Simulation summary

Formula; Symmetry; Case; Functional; E_f [eV]
In3Al5N8; Cm; neutral N vacancy (site 1 of 8), 48-atom cell, from the pure elements; r2SCAN+D3(BJ); 3.42